Relaxed structures from a DFT study of a Si vacancy near the interface of SiO2 on the polar faces of 4H-SiC (model 3)

They can include metastable forms and reference structures, such as a clean host or a free molecule. Learned potentials proposed many of the starting structures, and made any amorphous part.

A periodic cell (C91H8O62Si118, charge -1, net moment 1 μB), relaxed in r2SCAN:
279
Lattice="11.0972 0 0 -0.4268 11.089 0 -0.2774 0.1456 26.3739" pbc="T T T"
C 4.119 4.495 0.587
C 3.269 7.484 0.571
C 0.035 0.052 0.733
C 8.029 0.788 0.657
C 5.026 1.525 0.683
C 1.955 2.183 0.736
C 10.126 3.012 0.712
C 7.131 3.763 0.664
C 1.151 5.221 0.727
C 6.309 6.708 0.742
C 5.505 9.645 0.66
C 9.295 5.967 0.775
C 0.33 8.173 0.775
C 8.507 8.981 0.804
C 2.412 10.41 0.826
Si 3.713 2.752 1.22
Si 2.862 5.739 1.249
Si 9.769 1.263 1.261
Si 6.735 2.027 1.297
Si 0.723 3.498 1.321
Si 8.846 4.243 1.307
Si 5.846 4.981 1.289
Si 8.026 7.203 1.328
Si 5.008 7.94 1.284
Si 4.186 10.884 1.268
Si -0.108 6.456 1.353
Si 2.026 8.657 1.359
Si 10.226 9.445 1.392
Si 7.171 10.183 1.354
Si 1.622 0.544 1.606
C 3.721 2.761 3.148
C 9.728 1.276 3.185
C 6.726 2.021 3.184
C 0.745 3.499 3.213
C 8.854 4.237 3.2
C 5.857 4.98 3.178
C 2.883 5.731 3.161
C -0.099 6.46 3.235
C 8.015 7.216 3.213
C 5.008 7.941 3.181
C 2.037 8.666 3.245
C 7.164 10.163 3.225
C 4.168 10.888 3.183
C 10.175 9.426 3.268
C 1.613 0.544 3.394
Si 6.3 0.298 3.837
Si 8.439 2.509 3.825
Si 5.435 3.256 3.807
Si 2.457 4.001 3.816
Si 10.564 4.736 3.849
Si 7.576 5.475 3.824
Si 4.582 6.215 3.818
Si 6.723 8.432 3.835
Si 3.741 9.169 3.848
Si 3.342 1.048 3.874
Si 0.31 1.793 3.895
Si 1.609 6.944 3.859
Si 9.725 7.696 3.868
Si 0.766 9.887 3.934
Si 8.878 10.653 3.862
C 6.301 0.294 5.728
C 8.439 2.512 5.721
C 5.443 3.256 5.705
C 2.463 4.001 5.718
C 10.574 4.74 5.741
C 7.58 5.476 5.718
C 4.588 6.218 5.714
C 1.612 6.952 5.75
C 6.724 8.428 5.726
C 3.74 9.174 5.741
C 3.33 1.046 5.758
C 0.322 1.788 5.773
C 9.721 7.696 5.757
C 0.76 9.904 5.804
C 8.87 10.648 5.752
Si 6.726 2.023 6.342
Si 8.866 4.244 6.35
Si 5.868 4.985 6.34
Si 1.612 0.555 6.403
Si 9.715 1.285 6.378
Si 3.742 2.774 6.363
Si 0.76 3.514 6.38
Si 2.888 5.722 6.367
Si -0.094 6.466 6.383
Si 8.009 7.201 6.361
Si 5.017 7.938 6.361
Si 2.04 8.673 6.402
Si 10.144 9.416 6.408
Si 7.157 10.149 6.364
Si 4.171 10.894 6.377
C 9.72 1.28 8.249
C 6.725 2.02 8.219
C 3.737 2.772 8.241
C 8.875 4.25 8.227
C 5.869 4.987 8.221
C 8.017 7.204 8.241
C 5.016 7.938 8.243
C 7.158 10.142 8.248
C 1.609 0.558 8.294
C 0.766 3.513 8.264
C 2.886 5.727 8.253
C -0.088 6.476 8.269
C 2.034 8.682 8.284
C 10.148 9.421 8.296
C 4.162 10.891 8.254
Si 7.161 3.754 8.833
Si 10.993 0.061 8.935
Si 8.012 0.783 8.859
Si 5.009 1.534 8.866
Si 2.044 2.287 8.928
Si 10.15 3.004 8.874
Si 4.16 4.49 8.879
Si 1.18 5.238 8.91
Si 9.302 5.98 8.88
Si 6.311 6.715 8.863
Si 3.311 7.45 8.903
Si 0.332 8.196 8.947
Si 8.445 8.918 8.919
Si 5.445 9.662 8.884
Si 2.458 10.406 8.925
C 8.008 0.771 10.724
C 5.004 1.532 10.739
C 10.152 2.995 10.745
C 7.168 3.757 10.693
C 6.32 6.72 10.738
C -0.11 0.069 10.84
C 2.053 2.296 10.838
C 4.156 4.495 10.762
C 1.177 5.243 10.803
C 9.319 5.985 10.761
C 3.305 7.458 10.792
C 8.454 8.909 10.828
C 5.44 9.66 10.768
C 2.45 10.412 10.821
C 0.336 8.209 10.865
Si 6.728 2.022 11.282
Si 8.889 4.248 11.32
Si 5.881 4.989 11.306
Si 9.671 1.297 11.434
Si 0.749 3.522 11.441
Si 2.881 5.721 11.426
Si 8.026 7.162 11.438
Si 5.024 7.927 11.386
Si 7.153 10.144 11.389
Si 4.164 10.901 11.413
Si 1.605 0.572 11.467
Si 3.777 2.787 11.471
Si -0.085 6.474 11.474
Si 2.05 8.695 11.502
Si 10.15 9.442 11.518
C 6.741 1.994 13.09
C 8.909 4.264 13.137
C 5.877 4.996 13.12
C 1.597 0.601 13.347
C 9.607 1.294 13.341
C 0.529 3.484 13.278
C 2.924 5.893 13.277
C 5.036 7.896 13.256
C 7.133 10.117 13.259
C 4.17 10.893 13.304
C 3.983 2.67 13.367
C -0.074 6.489 13.386
C 8.03 7.121 13.361
C 2.07 8.714 13.446
C 10.149 9.468 13.47
Si 6.312 0.34 13.777
Si 6.741 8.362 13.842
Si 0.229 1.792 13.924
Si 8.305 2.657 13.86
Si 5.682 3.315 13.895
Si 7.549 5.273 13.888
Si 4.649 6.14 13.853
Si 3.322 1.06 13.982
Si 10.516 4.777 13.953
Si 9.715 7.694 14.019
Si 3.845 9.158 13.973
Si 8.772 10.669 13.997
Si 1.626 6.966 14.053
Si 0.799 9.993 14.076
C 7.179 3.73 15.112
O 6.429 0.556 15.395
O -0.065 1.705 15.505
O 4.828 5.942 15.464
H 9.696 7.677 15.5
O 6.696 8.248 15.466
O 3.313 0.883 15.603
O 10.136 4.893 15.553
O 4.212 9.12 15.604
O 8.434 10.654 15.628
O 1.691 7.054 15.698
O 0.993 10.177 15.719
O 1.712 3.598 15.996
H 7.183 3.721 16.197
Si 5.537 8.724 16.496
Si 7.093 11.087 16.45
Si 2.291 0.154 16.634
Si 0.775 2.538 16.655
Si 10.448 4.779 17.143
Si 4.701 6.018 17.063
Si 1.813 6.587 17.248
O 6.282 9.936 17.281
O 7.899 1.183 17.462
O 1.431 1.256 17.453
O 3.193 5.827 17.533
O 5.215 7.504 17.506
O 10.677 3.242 17.577
O 0.596 5.657 17.647
O 5.54 4.844 17.778
O 2.725 10.522 17.797
O 9.275 5.539 18.009
O 1.772 7.766 18.378
Si 7.612 1.655 18.953
O 7.052 3.167 19.023
Si 5.732 4.087 19.186
Si 9.607 6.271 19.427
O 10.482 7.653 19.439
Si 2.584 10.512 19.402
O 4.477 3.151 19.614
O 6.537 0.67 19.688
Si 0.905 8.179 19.686
O 9.002 1.577 19.783
O 1.175 9.786 19.819
O 3.845 9.601 19.899
O 8.171 6.679 20.039
O 3.074 0.91 20.07
O 5.971 5.201 20.335
O 10.396 5.167 20.344
O 5.872 7.855 20.522
Si 3.854 2.163 20.745
Si 6.761 6.535 20.789
Si 4.773 8.928 21.032
O 1.355 7.587 21.149
Si 6.284 0.592 21.297
Si 9.056 1.677 21.383
O 5.036 1.542 21.672
O 2.927 3.037 21.741
O 9.417 3.174 21.829
Si 10.353 4.488 21.8
O 5.577 10.152 21.754
O 10.137 0.653 22.003
O 7.612 1.215 21.989
O 3.802 8.135 22.046
O 2.815 5.689 22.089
Si 2.465 7.264 22.278
O 0.698 4.144 22.423
O 7.086 6.358 22.376
Si 2.301 4.244 22.604
O 9.643 5.548 22.776
O 8.733 9.634 23.247
Si 8.252 5.986 23.419
Si 9.5 11.051 23.436
O 2.01 7.585 23.846
O -0.128 11.005 24.109
O 2.707 4.178 24.193
O 8.662 7.273 24.292
Si 8.054 8.734 24.408
O 9.034 0.827 24.462
O 7.777 4.906 24.499
O 6.447 8.613 24.512
O 5.281 4.132 24.596
O 7.14 2.427 24.653
O 4.077 6.403 24.745
O 3.955 9.11 24.674
O 5.96 11.101 24.654
Si 3.163 7.728 25.032
Si 3.914 4.819 25.091
Si 7.593 0.989 25.178
Si 6.759 3.875 25.186
Si 5.381 9.672 25.178
Si 0.82 0.388 25.552
O 1.359 1.964 25.688
O 8.54 9.431 25.777
O 1.746 10.547 25.775
H 4.757 1.653 25.958
H 9.882 3.182 25.988
H 0.819 5.36 26.002
H 6.051 6.852 26.021
H 9.052 6.127 26.061
H 0.051 8.331 26.051

A periodic cell (C91H8O62Si118, charge -1, net moment 1 μB), relaxed in r2SCAN:
279
Lattice="11.0972 0 0 -0.4268 11.089 0 -0.2774 0.1456 26.3739" pbc="T T T"
C 4.124 4.519 0.62
C 3.277 7.505 0.57
C 0.035 0.08 0.729
C 8.029 0.816 0.654
C 5.026 1.553 0.688
C 1.956 2.212 0.739
C 10.126 3.042 0.712
C 7.129 3.788 0.67
C 1.153 5.25 0.73
C 6.311 6.735 0.748
C 5.504 9.672 0.655
C 9.295 5.996 0.774
C 0.331 8.202 0.772
C 8.508 9.009 0.804
C 2.414 10.437 0.824
Si 3.713 2.776 1.237
Si 9.769 1.294 1.261
Si 6.734 2.053 1.303
Si 0.723 3.528 1.323
Si 8.845 4.272 1.309
Si 5.849 5.01 1.305
Si 2.863 5.766 1.262
Si 8.027 7.232 1.332
Si 5.012 7.968 1.288
Si 4.186 10.913 1.27
Si -0.107 6.486 1.354
Si 2.029 8.684 1.355
Si 10.226 9.475 1.393
Si 7.171 10.212 1.353
Si 1.622 0.572 1.606
C 9.725 1.31 3.183
C 6.724 2.053 3.187
C 3.718 2.791 3.157
C 0.743 3.532 3.213
C 8.85 4.27 3.2
C 5.857 5.013 3.187
C 2.88 5.764 3.167
C -0.102 6.494 3.235
C 8.013 7.25 3.215
C 5.007 7.974 3.182
C 2.037 8.698 3.241
C 7.161 10.196 3.222
C 4.166 10.92 3.183
C 10.172 9.46 3.265
C 1.61 0.576 3.393
Si 6.298 0.331 3.841
Si 8.435 2.543 3.829
Si 5.434 3.288 3.815
Si 2.454 4.034 3.821
Si 7.574 5.51 3.831
Si 4.58 6.249 3.824
Si 6.721 8.467 3.839
Si 3.339 1.08 3.878
Si 0.306 1.827 3.896
Si 10.56 4.771 3.85
Si 1.606 6.979 3.861
Si 9.721 7.731 3.869
Si 3.739 9.202 3.85
Si 0.763 9.92 3.932
Si 8.875 10.687 3.862
C 6.297 0.334 5.73
C 8.432 2.551 5.725
C 5.439 3.293 5.711
C 2.457 4.038 5.718
C 10.566 4.779 5.739
C 7.573 5.516 5.722
C 4.584 6.256 5.715
C 1.606 6.99 5.747
C 6.719 8.47 5.729
C 3.736 9.213 5.741
C 3.324 1.082 5.76
C 0.313 1.826 5.771
C 9.713 7.737 5.755
C 0.754 9.941 5.799
C 8.864 10.687 5.75
Si 5.862 5.023 6.346
Si 1.603 0.592 6.399
Si 9.707 1.323 6.383
Si 6.72 2.061 6.352
Si 3.736 2.812 6.365
Si 0.751 3.554 6.378
Si 8.857 4.284 6.355
Si 2.884 5.761 6.368
Si -0.102 6.507 6.379
Si 8.002 7.241 6.365
Si 5.014 7.976 6.363
Si 2.034 8.711 6.399
Si 10.138 9.457 6.409
Si 7.154 10.192 6.371
Si 4.168 10.934 6.38
C 6.716 2.062 8.232
C 3.727 2.816 8.24
C 8.861 4.293 8.229
C 5.857 5.026 8.227
C 2.879 5.771 8.249
C 8.006 7.248 8.244
C 5.013 7.979 8.242
C 1.597 0.599 8.284
C 9.708 1.322 8.254
C 0.753 3.559 8.256
C -0.099 6.524 8.257
C 2.027 8.725 8.277
C 10.139 9.467 8.295
C 7.155 10.192 8.255
C 4.161 10.938 8.256
Si 7.146 3.796 8.844
Si 10.983 0.108 8.939
Si 8.003 0.834 8.887
Si 4.998 1.586 8.878
Si 2.029 2.33 8.913
Si 10.137 3.048 8.875
Si 4.146 4.532 8.886
Si 1.17 5.289 8.9
Si 9.295 6.025 8.878
Si 6.3 6.75 8.873
Si 3.305 7.495 8.902
Si 0.324 8.242 8.94
Si 8.437 8.962 8.921
Si 5.445 9.702 8.882
Si 2.452 10.452 8.91
C 10.137 3.046 10.732
C 7.145 3.801 10.704
C 6.306 6.747 10.75
C 7.994 0.832 10.77
C 4.984 1.591 10.765
C 2.02 2.339 10.808
C 4.132 4.541 10.777
C 1.164 5.306 10.773
C 9.313 6.035 10.755
C 3.298 7.509 10.782
C 8.446 8.955 10.827
C 5.447 9.698 10.759
C 2.454 10.468 10.793
C 10.978 0.121 10.851
C 0.33 8.264 10.854
Si 6.699 2.086 11.335
Si 8.872 4.294 11.305
Si 5.857 5.016 11.342
Si 0.739 3.591 11.428
Si 2.853 5.775 11.439
Si 8.016 7.203 11.432
Si 5.015 7.965 11.384
Si 7.151 10.189 11.402
Si 4.174 10.94 11.381
Si 1.611 0.617 11.453
Si 9.672 1.364 11.463
Si 3.709 2.837 11.467
Si -0.087 6.528 11.465
Si 2.048 8.763 11.475
Si 10.141 9.489 11.512
C 8.878 4.319 13.112
C 6.669 2.069 13.16
C 0.638 3.593 13.216
C 5.834 5.006 13.164
C 4.227 10.917 13.244
C 1.631 0.651 13.333
C 2.89 5.933 13.266
C 8.022 7.16 13.345
C 5.035 7.93 13.253
C 7.146 10.159 13.279
C 9.634 1.369 13.42
C -0.071 6.548 13.396
C 2.067 8.824 13.4
C 10.14 9.513 13.458
Si 6.329 0.38 13.794
Si 0.31 1.932 13.828
Si 10.538 4.777 13.842
Si 4.6 6.173 13.844
Si 6.739 8.389 13.843
Si 8.286 2.736 13.888
Si 7.535 5.319 13.883
Si 3.397 0.953 14.007
Si 1.667 7.078 13.985
Si 9.704 7.734 14.005
Si 3.855 9.199 13.953
Si 8.785 10.716 14.01
Si 5.649 3.375 14.093
Si 0.769 10.057 14.062
C 3.837 2.721 14.293
C 7.224 3.823 15.162
O 2.896 3.234 15.257
O 6.444 0.549 15.423
O 3.469 0.364 15.536
O 0.375 2.03 15.453
O 10.182 4.697 15.474
O 4.783 5.927 15.463
H 9.66 7.716 15.485
O 6.708 8.208 15.472
O 1.984 7.382 15.598
O 4.252 9.118 15.579
O 0.823 10.248 15.744
O 8.461 10.667 15.651
Si 1.616 2.708 16.235
H 7.297 3.836 16.245
Si 5.539 8.688 16.485
Si 7.104 11.057 16.467
Si 1.918 11.118 16.619
Si -0.304 4.901 16.937
Si 4.574 6.007 17.046
O 0.948 3.877 17.139
O 0.331 6.352 17.095
Si 1.825 6.889 17.123
O 1.991 1.498 17.249
O 6.295 9.89 17.285
O 3.016 5.841 17.42
O 7.92 1.131 17.509
O 5.127 7.481 17.496
O 5.316 4.809 17.83
O 2.532 10.355 17.89
O 9.673 5.03 18.121
O 1.837 7.795 18.472
Si 7.549 1.637 18.969
O 6.902 3.112 18.958
Si 5.596 4.03 19.211
Si 9.712 5.988 19.451
O 10.53 7.413 19.484
Si 2.502 10.391 19.5
O 6.523 0.604 19.704
O 4.374 3.078 19.696
O 8.925 1.69 19.831
O 8.177 6.375 19.804
Si 0.898 8.07 19.769
O 3.799 9.504 19.955
O 1.095 9.685 19.97
O 3.002 0.808 20.12
O 5.912 5.129 20.361
O 5.958 7.785 20.427
O 10.453 5.024 20.531
Si 6.818 6.431 20.683
Si 3.795 2.047 20.816
Si 4.811 8.791 21.002
O 1.393 7.463 21.195
Si 6.261 0.478 21.308
Si 8.987 1.669 21.437
O 4.994 1.394 21.693
O 5.597 10.022 21.734
O 2.903 2.887 21.867
O 10.117 0.655 21.983
O 7.568 1.122 22.018
O 9.306 3.14 21.996
Si 10.35 4.37 21.991
O 3.898 7.913 22.006
O 2.766 5.536 22.14
O 7.258 6.346 22.246
Si 2.514 7.131 22.305
O 0.676 3.936 22.585
Si 2.277 4.106 22.716
O 9.724 5.477 22.966
O 8.756 9.646 23.241
Si 8.286 5.997 23.43
Si 9.514 11.065 23.432
O 2.057 7.542 23.843
O -0.112 11.045 24.096
O 2.689 4.132 24.295
O 8.672 7.304 24.272
Si 8.064 8.762 24.406
O 9.04 0.831 24.457
O 7.661 4.997 24.502
O 6.458 8.645 24.505
O 7.203 2.47 24.645
O 5.244 4.058 24.624
O 3.975 9.1 24.654
O 5.957 11.133 24.65
O 4.102 6.378 24.756
Si 3.196 7.715 25.039
Si 3.915 4.802 25.138
Si 7.602 1.015 25.176
Si 6.741 3.888 25.198
Si 5.385 9.697 25.174
Si 0.825 0.417 25.552
O 1.362 1.991 25.691
O 8.548 9.452 25.776
O 1.752 10.575 25.77
H 4.751 1.686 25.963
H 9.882 3.213 25.987
H 0.824 5.392 26.005
H 6.056 6.872 26.027
H 0.05 8.359 26.049
H 9.052 6.159 26.059

A periodic cell (C91H8O62Si118), relaxed in r2SCAN:
279
Lattice="11.0972 0 0 -0.4268 11.089 0 -0.2774 0.1456 26.3739" pbc="T T T"
C 4.125 4.499 0.597
C 3.277 7.486 0.577
C 0.041 0.052 0.734
C 8.034 0.79 0.66
C 5.031 1.524 0.687
C 1.962 2.184 0.741
C 10.131 3.011 0.717
C 7.134 3.765 0.665
C 1.157 5.22 0.734
C 6.315 6.709 0.748
C 5.513 9.646 0.666
C 9.3 5.965 0.781
C 0.335 8.171 0.78
C 8.513 8.986 0.81
C 2.417 10.408 0.828
Si 3.719 2.752 1.224
Si 9.775 1.262 1.263
Si 6.739 2.027 1.299
Si 0.728 3.496 1.324
Si 8.849 4.241 1.31
Si 5.852 4.982 1.297
Si 2.867 5.74 1.256
Si 8.032 7.203 1.332
Si 5.016 7.941 1.29
Si 4.191 10.883 1.272
Si -0.103 6.454 1.358
Si 2.031 8.656 1.363
Si 10.233 9.445 1.396
Si 7.177 10.184 1.361
Si 1.628 0.542 1.608
C 9.732 1.27 3.188
C 6.73 2.016 3.188
C 3.726 2.755 3.153
C 0.749 3.493 3.217
C 8.855 4.231 3.204
C 5.862 4.975 3.186
C 2.888 5.725 3.168
C -0.095 6.454 3.242
C 8.018 7.211 3.22
C 5.013 7.934 3.188
C 7.168 10.157 3.232
C 4.173 10.88 3.188
C 2.043 8.658 3.25
C 10.179 9.419 3.273
C 1.617 0.535 3.398
Si 6.305 0.291 3.84
Si 8.443 2.503 3.826
Si 5.441 3.249 3.811
Si 2.462 3.994 3.817
Si 10.565 4.73 3.848
Si 7.578 5.468 3.832
Si 4.587 6.208 3.825
Si 6.726 8.425 3.842
Si 3.348 1.04 3.874
Si 0.313 1.785 3.894
Si 1.614 6.936 3.863
Si 9.726 7.69 3.871
Si 3.747 9.159 3.852
Si 0.771 9.877 3.934
Si 8.882 10.646 3.864
C 6.307 0.283 5.733
C 8.443 2.502 5.725
C 5.448 3.244 5.712
C 2.467 3.987 5.721
C 10.571 4.731 5.742
C 7.578 5.464 5.733
C 4.592 6.202 5.724
C 6.723 8.417 5.739
C 3.746 9.157 5.749
C 3.335 1.031 5.76
C 0.324 1.775 5.773
C 1.616 6.936 5.758
C 9.718 7.685 5.763
C 0.765 9.885 5.807
C 8.873 10.638 5.758
Si 6.733 2.011 6.344
Si 1.616 0.537 6.39
Si 9.717 1.275 6.379
Si 3.748 2.76 6.36
Si 0.758 3.504 6.366
Si 8.865 4.232 6.356
Si 5.867 4.968 6.354
Si 2.895 5.704 6.372
Si -0.095 6.455 6.377
Si 8.006 7.188 6.37
Si 5.018 7.919 6.374
Si 2.048 8.654 6.405
Si 10.146 9.404 6.405
Si 7.161 10.138 6.37
Si 4.179 10.877 6.374
C 6.736 2.004 8.223
C 3.741 2.747 8.241
C 0.761 3.506 8.249
C 8.873 4.234 8.243
C 5.86 4.96 8.247
C 1.61 0.534 8.277
C 9.722 1.269 8.258
C 2.892 5.699 8.269
C -0.091 6.468 8.266
C 8.007 7.186 8.259
C 5.014 7.905 8.268
C 2.044 8.656 8.296
C 10.146 9.406 8.296
C 7.163 10.126 8.26
C 4.174 10.866 8.252
Si 7.154 3.734 8.848
Si 8.015 0.768 8.874
Si 5.025 1.511 8.854
Si 2.036 2.268 8.882
Si 10.156 2.992 8.871
Si 4.155 4.451 8.911
Si 1.179 5.231 8.885
Si 9.3 5.97 8.878
Si 6.305 6.679 8.896
Si 3.31 7.412 8.93
Si 0.334 8.188 8.935
Si 8.446 8.899 8.925
Si 5.454 9.629 8.889
Si 2.468 10.39 8.906
Si 10.568 11.133 8.922
C 5.037 1.491 10.719
C 7.161 3.734 10.715
C 8.017 0.754 10.753
C 2.013 2.276 10.762
C 10.164 2.991 10.764
C 4.132 4.416 10.835
C 1.161 5.25 10.777
C 9.318 5.98 10.763
C 6.305 6.66 10.788
C 8.462 8.884 10.841
C 5.457 9.602 10.773
C 2.47 10.404 10.799
C -0.534 11.142 10.831
C 3.291 7.393 10.853
C 0.342 8.213 10.857
Si 6.735 2.009 11.329
Si 8.879 4.241 11.294
Si 1.609 0.567 11.418
Si 9.688 1.285 11.433
Si 0.764 3.539 11.368
Si 5.859 4.919 11.39
Si -0.092 6.492 11.444
Si 5.017 7.877 11.418
Si 7.164 10.115 11.402
Si 4.205 10.868 11.373
Si 3.726 2.632 11.465
Si 2.845 5.642 11.467
Si 8.016 7.141 11.454
Si 2.058 8.7 11.477
Si 10.157 9.439 11.515
C 6.778 1.993 13.139
C 8.915 4.26 13.104
C 5.817 4.897 13.224
C 4.242 10.916 13.236
C 1.676 0.693 13.29
C 0.816 3.656 13.298
C 4.98 7.83 13.298
C 7.164 10.084 13.281
C 9.684 1.333 13.363
C -0.072 6.542 13.384
C 8.027 7.102 13.381
C 2.097 8.763 13.407
C 2.721 5.506 13.464
C 10.194 9.504 13.484
Si 3.551 1.289 13.739
Si 6.365 0.332 13.776
Si 0.312 1.853 13.829
Si 8.338 2.664 13.878
Si 10.457 4.847 13.871
Si 7.532 5.232 13.928
Si 4.572 6.037 13.925
Si 6.72 8.316 13.87
C 1.937 4.301 14.01
Si 1.63 7.059 14.036
Si 9.705 7.737 14.018
Si 3.866 9.207 13.96
Si 8.81 10.678 14.007
Si 0.864 10.1 14.056
Si 5.692 3.186 14.219
C 7.355 3.732 15.178
O 2.06 3.972 15.316
O 6.462 0.501 15.403
O 3.506 1.016 15.385
O 0.164 2.038 15.443
O 10.184 4.854 15.496
O 4.769 5.938 15.531
H 9.708 7.691 15.501
O 6.666 8.208 15.5
O 1.927 7.301 15.639
O 4.228 9.22 15.595
O 8.492 10.681 15.646
O 1.094 10.412 15.694
H 7.383 3.735 16.262
Si 1.144 2.878 16.385
Si 2.532 0.372 16.487
Si 5.517 8.754 16.507
Si 7.129 11.077 16.465
Si 10.526 5.044 17.059
Si 4.612 6.055 17.117
O 1.958 1.763 17.182
Si 1.866 6.875 17.203
O 0.421 6.25 17.303
O 6.325 9.921 17.302
O 7.918 1.185 17.471
O 0.295 3.724 17.451
O 3.062 5.84 17.515
O 5.075 7.566 17.52
O 5.459 4.911 17.845
O 2.755 10.719 17.763
O 9.341 5.486 18.067
O 1.891 7.926 18.427
Si 7.596 1.686 18.949
O 7.042 3.204 18.969
Si 5.742 4.131 19.225
O 10.541 7.693 19.422
Si 2.603 10.614 19.375
Si 9.653 6.316 19.465
O 6.511 0.725 19.69
O 4.491 3.213 19.672
Si 0.936 8.294 19.705
O 8.991 1.627 19.775
O 1.173 9.908 19.774
O 3.841 9.672 19.872
O 8.206 6.738 20.023
O 3.069 0.995 20.067
O 6.045 5.235 20.365
O 10.456 5.226 20.374
O 5.879 7.899 20.466
Si 3.855 2.217 20.788
Si 6.791 6.604 20.787
Si 4.778 8.97 20.996
O 1.371 7.71 21.163
Si 6.277 0.629 21.304
Si 9.055 1.708 21.382
O 5.024 1.563 21.703
O 5.586 10.18 21.731
O 2.92 3.083 21.773
O 9.422 3.208 21.807
Si 10.357 4.518 21.826
O 10.129 0.674 21.994
O 7.607 1.256 21.982
O 3.825 8.158 22.01
O 2.77 5.734 22.072
Si 2.475 7.318 22.282
O 7.111 6.472 22.373
O 0.686 4.163 22.465
Si 2.288 4.291 22.631
O 9.622 5.577 22.775
O 8.749 9.645 23.247
Si 8.243 6.031 23.432
Si 9.509 11.067 23.434
O 2.032 7.622 23.847
O -0.118 11.027 24.1
O 2.694 4.229 24.211
O 8.683 7.293 24.323
Si 8.069 8.755 24.419
O 9.038 0.839 24.457
O 7.73 4.941 24.479
O 6.463 8.629 24.514
O 5.265 4.113 24.602
O 7.163 2.443 24.652
O 4.094 6.416 24.748
O 3.972 9.121 24.675
O 5.966 11.115 24.655
Si 3.181 7.741 25.043
Si 3.919 4.834 25.107
Si 7.601 1 25.182
Si 6.751 3.882 25.187
Si 5.395 9.684 25.184
Si 0.829 0.391 25.553
O 1.371 1.965 25.693
O 8.547 9.455 25.787
O 1.75 10.543 25.776
H 4.76 1.651 25.962
H 9.887 3.18 25.992
H 0.826 5.36 26.009
H 6.057 6.853 26.027
H 9.059 6.126 26.067
H 0.057 8.327 26.056
